First-principles data

* Zn substituted for one Mo atom 0.1 Å beneath the Mo/Si-terminated tetragonal MoSi2(110) surface: r2SCAN+rVV10 on rescaled rev-vdW-DF2 geometries (remark: the same calculation in rev-vdW-DF2 missed its lab check on pure metals) E_sub (Zn replacing Mo, solid Zn and Mo as references) 1.00 eV, energy of segregation from the corresponding site 4.6 Å deep to this site (negative if favorable) -3.03 eV
* indium replacing one tantalum atom 3.3 Å below the nitrogen-terminated (10-11) face of ε-phase TaN: RPBE on rescaled rev-vdW-DF2 geometries (remark: the same calculation in rev-vdW-DF2 missed its lab check on pure metals) energy change on replacing one tantalum atom with indium drawn from gaseous InH3 less 3/2 H2, the removed atom going to solid tantalum 2.66 eV
* Nb substituted at the W position in non-crystalline Ni55W45, averaged over sites: r²SCAN (remark: not checked against measurements; a learned potential made the glass; only 1 site gave a value) substitution energy relative to bulk Nb and bulk W -0.55 eV
* Rh(111) with one Rh atom 2.2 Å below the surface replaced by Sc: RPBE on rescaled rev-vdW-DF2 geometries (remark: the same calculation in rev-vdW-DF2 missed its lab check on pure metals) E_sub (Sc replacing Rh, solid Sc and Rh as references) -2.38 eV, energy of segregation from the corresponding site 4.3 Å deep to this site (negative if favorable) -0.51 eV
* Zr-doped ferromagnetic Ni(100) (one Ni site substituted, 5.2 Å below the surface): RPBE on rescaled rev-vdW-DF2 geometries (remark: the same calculation in rev-vdW-DF2 missed its lab check on pure metals) formation energy of substitutional Zr on the Ni site, referenced to solid Zr and ferromagnetic solid Ni -0.88 eV
* RuSi(110) (CsCl prototype, Ru/Si termination) with Sc on one Si site 2.1 Å deep: RPBE on rescaled rev-vdW-DF2 geometries (remark: the same calculation in rev-vdW-DF2 missed its lab check on pure metals) E_sub (Sc replacing Si, solid Sc and Si as references) -0.50 eV, energy of segregation from the corresponding site 4.2 Å deep to this site (negative if favorable) 0.09 eV
* substitutional Mn at a lattice site 3.9 Å below the stepped Ru(10-15) surface: BEEF-vdW on rescaled rev-vdW-DF2 geometries (remark: the same calculation in rev-vdW-DF2 missed its lab check on pure metals) ΔE_subst with atomic Mn(g) as source and Ru(s) as sink -3.34 eV
* Mo(100) with one Mo atom 1.4 Å below the surface replaced by Rh: rev-vdW-DF2 (remark: this method missed its lab check on pure metals) E_sub (Rh replacing Mo, solid Rh and Mo as references) 0.49 eV, energy of segregation from the corresponding site 4.6 Å deep to this site (negative if favorable) 0.15 eV